c-ZrO2, at 1.5 GPa; PBE; mean electron effective mass: 0.81 m_e
Sn3GeO8 (C2/m), -0.8% uniaxial strain along [010]; PBEsol; mean electron effective mass: 0.19 m_e
V2Cd2O7 (C2/m, monoclinic), -2.4% biaxial strain in the (001) plane; r2SCAN; mean electron effective mass: 1.66 m_e
NbTaLiNaO6 (R3, rhombohedral), -2.4% biaxial strain in the (0001) plane; PBE; mean electron effective mass: 1.57 m_e